the gas-phase reaction BiMe2(NCO) → BiMe2 + NCO; PBE0-D3(BJ); Bi-N bond distance to the departing ligand in the reactant complex: 2.156 Å; summed Wiberg-Mayer bond order to the departing ligand: 0.68; relaxed stretching force constant of the bond being broken: 198 N/m; net charge on the dissociating ligand in the undissociated reactant from Bader analysis: -0.65 e; vertical bond dissociation energy, electronic energy only: 330 kJ/mol